First-principles data

initially unpassivated silicon (111), 2×2 adatom model with rest atoms, after adsorbing 1.3 chlorine atoms per nm², reaction Cl(g) → Cl(surface), surface unit cell of 1.53 nm² by HSE06//r²SCAN+rVV10 (remark: r2SCAN+rVV10 missed its lab check on metals) → average ΔE of reaction over the coverage range from zero to the present coverage -3.94 eV